First-principles data

DFT-r2SCAN predicts that Ca2Ag2Au3 (C2/m) has an imaginary dielectric function ε2 (interband only) at 3 eV of 4.1 and an imaginary dielectric function ε2 (interband only) at 5 eV of 4.8.